crystal  symmetry  theory  absorption threshold for vertical transitions at α = 1 μm⁻¹ [eV]  computed excess of the optical onset over the energy gap [eV]  absorption threshold for vertical transitions at α = 10 μm⁻¹ [eV]  α_dir(589 nm) [per μm]  theoretical maximum power conversion efficiency of a 0.5 μm thick solar cell from direct absorption [%]
Cl3 Cr1 F1 K2  Immm  r2SCAN+U shifted to the HSE06 gap  3.36  0.72  3.43  0.00  1.4
BaCdZn2F8  P-1  r2SCAN shifted to the HSE06 gap  6.82  0.71  7.43  0.00  0.0
Br8 Na2 Pb3  C2/m  r2SCAN+rVV10 shifted to the HSE06 gap  3.94  0.13  4.34  0.00  0.1
Sr2LuPaO6  P21/c  r2SCAN shifted to the HSE06 gap  6.07  0.71  6.37  0.00  0.0
Br3 Cs1 Na1 Tl1  P21/m  r2SCAN+rVV10 shifted to the HSE06 gap  4.38  0.03  4.58  0.00  0.0
Al1 Cl6 Rh1  C2  r2SCAN+rVV10 shifted to the HSE06 gap  3.62  0.15  3.72  0.00  0.8
Li1 Na1 O3 Sn1  C2/m  r2SCAN shifted to the HSE06 gap  5.01  0.25  5.44  0.00  0.0
H3 La3 O8 V1  P21/m  r2SCAN+U shifted to the HSE06 gap  4.18  0.71  6.15  0.00  0.3
Ba2SeF2  I4/mmm  r2SCAN+rVV10 shifted to the HSE06 gap  3.99  0.14  4.86  0.00  0.1
C6H10N4O6  C2/c  r2SCAN+rVV10 shifted to the HSE06 gap  5.20  0.09  5.68  0.00  0.0
C20H15N3O2  P-1  r2SCAN+rVV10 shifted to the HSE06 gap  3.29  0.03  3.66  0.00  2.1
Li4BaB2N4  P-1  r2SCAN shifted to the HSE06 gap  4.74  0.46  5.06  0.00  0.0
Al1 Be1 Ga1 Se4  I-4  r2SCAN shifted to the HSE06 gap  2.88  0.08  3.63  0.00  5.9
δ-ZnCl2  -  r2SCAN+rVV10 shifted to the HSE06 gap  5.62  0.03  6.25  0.00  0.0
B3 Ba3 F5 O9 Sr4  P63mc  r2SCAN shifted to the HSE06 gap  6.66  0.47  7.37  0.00  0.0
O9 Re2 V1  Cmc21  r2SCAN+U+rVV10 shifted to the HSE06 gap  3.27  0.00  3.38  0.00  2.4
C2 Na2  I41/acd  r2SCAN shifted to the HSE06 gap  5.17  0.49  5.89  0.00  0.0
Y(HCO2)3  R3m  r2SCAN shifted to the HSE06 gap  6.12  0.25  6.99  0.00  0.0
O14 Te2 Tl2 U3  P-1  r2SCAN shifted to the HSE06 gap + SOC  3.59  0.13  4.15  0.00  0.9
C14H16NiO2P2Se4  P-1  r2SCAN+rVV10 shifted to the HSE06 gap  3.22  0.31  4.02  0.00  1.5
O12 Re2 Sr4 Zn1  R-3m  r2SCAN shifted to the HSE06 gap  3.34  0.06  3.52  0.00  2.1
C4H14N2O10S2V  P-1  r2SCAN+U+rVV10 shifted to the HSE06 gap  6.08  1.81  7.10  0.00  0.0
Co1 Mo2 O10 Sb2  C2/c  r2SCAN+U shifted to the HSE06 gap  3.30  0.35  3.71  0.00  2.3
F1 Lu1 O3 Se1  P21/c  r2SCAN shifted to the HSE06 gap  6.05  0.19  6.11  0.00  0.0
C18H32CdN6O8  C2  r2SCAN+rVV10 shifted to the HSE06 gap  6.32  0.04  6.55  0.00  0.0
Y5O4(TeO3)2Br3  C2/m  r2SCAN shifted to the HSE06 gap  4.59  0.03  4.64  0.00  0.0
CsAcSe2  R-3m  r2SCAN+rVV10 shifted to the HSE06 gap  3.39  0.20  3.58  0.00  1.6
RbThTcN4  P21/m  r2SCAN shifted to the HSE06 gap  3.12  0.11  3.22  0.00  3.1
O2 Si1  C222  r2SCAN shifted to the HSE06 gap  9.18  1.52  9.51  0.00  0.0
Ag2 O7 W2  P-1  r2SCAN shifted to the HSE06 gap  3.14  0.27  3.65  0.00  3.1
Cl7 In1 Mg2 Rb2  I4/mmm  r2SCAN+rVV10 shifted to the HSE06 gap  5.13  0.11  5.35  0.00  0.0
Br1 Li1 O3 S1  C2/m  r2SCAN+rVV10 shifted to the HSE06 gap  5.63  0.67  6.39  0.00  0.0